Computed values

GLLB-SC gives HfWO5 (space group I4mm) a calculated electronic band gap of 3.48 eV.
DFT-LDA gives YScO3 (yttrium scandate) (space group R-3c, rhombohedral) (under 6 GPa pressure) a calculated electronic band gap of 3.67 eV. In experiments on YScO3 (amorphous), the band gap is 6.0 eV (film).